{"formula": "In2AlNAs2", "sg": "Cm", "xc": "GGA-PBEsol", "remark": "without LO-TO splitting", "top optical phonon [cm⁻¹]": 665}
{"formula": "YTi2N3", "sg": "I4/mmm", "case": "at 3 GPa", "xc": "SevenNet-0 (machine-learned potential)", "remark": "without LO-TO splitting", "top optical phonon [cm⁻¹]": 536}
{"formula": "CdHf3N4", "sg": "Pm-3m", "xc": "GGA-PBEsol", "remark": "doubtful; without LO-TO splitting", "top optical phonon [cm⁻¹]": 543}
{"formula": "CaZrN2", "sg": "R-3m", "xc": "WC", "remark": "without LO-TO splitting", "top optical phonon [cm⁻¹]": 604}
{"formula": "FeO4", "sg": "I-42m", "case": "at 6 GPa", "xc": "optB88-vdW", "remark": "without LO-TO splitting", "top optical phonon [cm⁻¹]": 946}
{"formula": "CdHg3ZnSe5", "sg": "Imm2", "xc": "SOGGA11", "remark": "without LO-TO splitting", "top optical phonon [cm⁻¹]": 197}
{"formula": "MgHg2ZnTe4", "sg": "P-4m2", "xc": "HSE06 hybrid DFT", "remark": "without LO-TO splitting", "top optical phonon [cm⁻¹]": 271}
{"formula": "Rb2InBiI6", "sg": "R3", "case": "at 3 gigapascals", "xc": "GGA-PBEsol", "remark": "without LO-TO splitting", "top optical phonon [cm⁻¹]": 133}
{"formula": "Ag4S3O3", "sg": "P1", "xc": "r2SCAN meta-GGA", "remark": "without LO-TO splitting", "top optical phonon [cm⁻¹]": 521}
{"formula": "CdMgZnSSe2", "sg": "Cc", "case": "+0.75% strain applied along the [010] axis", "xc": "GGA-PBEsol", "remark": "without LO-TO splitting", "top optical phonon [cm⁻¹]": 335}
{"formula": "Ge3S2Se", "sg": "Cmcm", "xc": "GGA-PBEsol", "remark": "without LO-TO splitting", "top optical phonon [cm⁻¹]": 199}
{"formula": "SiZrCN", "sg": "R3m", "xc": "GGA-PBEsol", "remark": "without LO-TO splitting", "top optical phonon [cm⁻¹]": 722}